Simulation summary

[r²SCAN+rVV10] layered hexagonal (held flat) Al0.75Sc0.25N with Mg on 2.08% of the cation sites and O on 2.08% of the anion sites, stress-free, one quasi-random Al35Sc12MgN47O cell (remark: not checked against measurements): energy above the wurtzite phase = 111.9 meV per formula unit
[PBEsol] zb-AlN:Sb with Sb on 25% of cation sites, fully relaxed, single Al36Sb12N48 SQS (remark: not checked against measurements): energy above the wurtzite phase = 40.6 meV per formula unit
[r²SCAN+rVV10] zb-GaN:Sc with Sc on 37.5% of cation sites, fully relaxed, single Ga30Sc18N48 SQS (remark: not checked against measurements): energy above the wurtzite phase = 65.9 meV per formula unit
[r²SCAN+rVV10] (Ca, Ti)-codoped AlN in the rocksalt structure (4.17% and 4.17% of cation sites, respectively), fully relaxed, single Al44Ca2Ti2N48 SQS (remark: this method missed its lab check): energy above the wurtzite phase = 287.4 meV per formula unit